Simulation summary

As1 Ga1 In1 Sb1 (P3m1) was studied in PET-OMAD-S+D3(BJ) (machine-learned potential), where its volume equals 27.4 Å³/atom.
Mo3 Ta2 W2 (C2/m) was studied in PBEsol, where its density of states within about 0.2 eV of the Fermi level equals 0.436 states/eV per atom.
The (10-10) surface of PtSb2 (P-3m1) (3.5 Å film) was studied in optB88-vdW, where its work function equals 4.93 eV.
Within PBEsol, Mn1 Ni1 O6 Ti2 (R3) (remark: not the ground state) is found to have a largest spin moment on one atom of 4.236 μB and an energy of mixing from NiTiO3 and MnTiO3 in the R-3 structure of -1.706 meV/atom.
a 2H-ZnSe(10-10) slab (film thickness 13.8 Å) was studied in HSE06@PBE, where its electron affinity equals 3.65 eV. As measured, ZnSe (cubic, F-43m) has an electron affinity of 4.09 eV.
A neutral sulfur vacancy defect (6-fold site) in a sheet of Li1 S4 Ta2 (28-atom simulation cell) was studied in RPBE (remark: doubtful), where its work function equals 5.45 eV.
The (110) surface of GeSiO4 (C2221) (15.2 Å film) was studied in PBE, where its calculated band gap equals 3.94 eV.
Within PBE, the (010) surface of GeSi2N4 (P21/m) (4.4 Å film) is found to have an electron affinity of 5.26 eV.
a 6H-ZnS(10-10) slab (P6_3mc) (film thickness 4.4 Å) was studied in HSE06@PBE, where its electron affinity equals 3.96 eV. As measured, ZnS (phase not stated) has an electron affinity of 3.82 eV (300 K).
Within LDA, a sheet of VSnS4 (P2/m) (1 layer) is found to have a density of states within about 0.2 eV of the Fermi level of 0.470 states/eV per atom, a spin polarisation near the Fermi level of 44.59 % and a largest spin moment on one atom of 0.659 μB.
Within r2SCAN+SOC, Ge1 Si3 Sn2 (P3m1) (remark: doubtful) is found to have a density of states within about 0.4 eV of the Fermi level of 0.197 states/eV per atom.
Within PET-OMat-S (machine-learned potential), a neutral arsenic vacancy defect in ThCr2Si2-type BaPd2As2 (I4/mmm) (25-site supercell, all Δμ = 0 relative to the elemental phases) is found to have a defect formation energy of 0.84 eV.
Ge1 N8 Si3 Sn2 (Pm) was studied in r2SCAN (remark: doubtful), where its hole mass (harmonic mean over directions) equals 1.696 m_e.
Within PBE, the (0001) surface of Cu3Sn (P63/mmc) (8.6 Å film) is found to have a work function of 4.41 eV.
Within PBE, the (010) surface of Ni2GeSi (Pmc21) (5.6 Å film) is found to have a density of states within about 0.2 eV of the Fermi level of 0.629 states/eV per atom.
Ag1 In1 Sn1 (Amm2) was studied in PBE+D3 (remark: doubtful: it includes the strain energy of another functional's geometry), where its energy of formation equals 0.01 eV/atom.
Within PBE, an orthorhombic PtSi(0 1 0) slab (film thickness 7.2 Å) is found to have a density of states within about 0.2 eV of the Fermi level of 0.374 states/eV per atom.
Within PBEsol, Cd substituting for Ga (site 2 of 3) in Ga3AlO6 (R3) (1 in 12) is found to have a lattice constant a of 4.990 Å, a lattice constant c of 13.41 Å, a mean distance from the doped site to its 6 nearest neighbours of 2.202 Å and a change in volume per atom of 2.203 %.
Within PBE, a Ge1 Se2(1 1 0) slab (I-42d) (film thickness 10.7 Å) is found to have a surface energy of 0.40 J/m2.
an Au1 Ni2 Sn1(0 0 1) slab (Cmcm) (film thickness 8.6 Å) was studied in PBE, where its work function equals 4.80 eV.
Se1 Te1 W1 (R3m) was studied in MACE-MPA-0+D3(BJ) (machine-learned potential), where its energy of formation equals -0.33 eV/atom.
an Al1 In1 N1 Sb1(11-20) slab (R3m) (film thickness 3.9 Å) was studied in PBE, where its surface energy equals 0.21 J/m2.
Within PBEsol, Ru3 Sc2 Ti1 (P-3m1) is found to have a volume of 15.2 Å³/atom.
The (110) surface of beta-brass (CuZn) (Pm-3m) (10.5 Å film) was studied in PBE, where its mean distance to the nearest neighbour equals 2.554 Å, its distance between the film's outermost nuclei equals 8.603 Å and its shortest distance between two atoms equals 2.531 Å.
C2 Cr1 Sc1 (P6_3/mmc) was studied in PBE, where its volume equals 10.3 Å³/atom.
an As1 Ga2 N1(11-20) slab (R3m) (film thickness 3.6 Å) was studied in PBE, where its surface energy equals 0.12 J/m2.
A neutral silicon vacancy defect (site 5 of 7) in Ge1 Si7 (Pm) (32-atom simulation cell) was studied in SCAN (remark: doubtful: the moment doesn't fit the electron count, so bands are partly filled on this k-mesh), where its net spin moment of the cell equals 0.815 μB and its largest spin moment on one atom equals 0.073 μB.
The (001) surface of ZrTi2N3 (Immm) (13.8 Å film) was studied in PET-OMAD-S (machine-learned potential), where its surface energy equals 3.20 J/m2.
Within vdW-DF-cx, a Li2 Sn5(1 0 0) slab (P4/mbm) (film thickness 10.2 Å) is found to have a work function of 3.71 eV.
Pt2BiP3 (P21) was studied in PET-OMat-S (machine-learned potential), where its shear modulus (Hill average) equals 71.08 GPa, its Young's modulus (Hill average) equals 182.2 GPa, its highest zone-centre vibration of the computed cell equals 395.4 cm⁻¹, its energy of mixing from PtP2 and PtBi2 in the Pa-3 structure equals 179.2 meV/atom, its Poisson's ratio (Hill average) equals 0.282 and its longitudinal speed of sound in a polycrystal equals 4.734 km/s.
Within rSCAN, a neutral H interstitial in In2GaN3 (P3m1) (36-atom cell, from the pure elements) (remark: doubtful: it includes the strain energy of another functional's geometry) is found to have a defect formation energy of 0.96 eV.
Within PBEsol, a neutral iron vacancy defect (next to 8 Fe and 4 Pt) in Au1 Fe6 Pt1 (P4/mmm) (32-atom simulation cell) is found to have a mean outward shift of the defect site's first shell of neighbours of -0.032 Å and a largest shift of a host atom of 0.034 Å.